## hexagonal germanium telluride (GeTe) (space group P6₃mc)
r2SCAN meta-GGA results
r2SCAN electronic dielectric constant: 7.79
experimental value: GeTe (R3m): electronic permittivity = 37 (crystalline, degenerate p-type)

## monoclinic As1 O4 Ta1 (space group P2₁/c)
r2SCAN meta-GGA results
r2SCAN electronic dielectric constant: 4.46

## triclinic Mo2 O35 V2 W8 (space group P1̄)
r2SCAN meta-GGA results
r2SCAN electronic dielectric constant: 5.28

## orthorhombic O9 Ta2 Th2 (space group C222₁)
r2SCAN meta-GGA results
r2SCAN electronic dielectric constant: 5.03